Task: estimate the r²SCAN+rVV10 result for a surface Co atom (bonded to 9 Co, and to Cl and Mo of the adsorbate; 0.1 Å above the adsorbate-free surface's top heavy atom; one of 4 alike) beside intact adsorbed MoCl5 on clean Co(0001) (coverage 1.19 per nm²) (remark: at best metastable, as a reacted form is lower).
Answer: shortest Co-Co bond distance 2.41 Å, largest bonded Co–Co distance 2.51 Å, Co–Cl(ads) bond length 2.36 Å and Co–Mo(ads) bond length 2.94 Å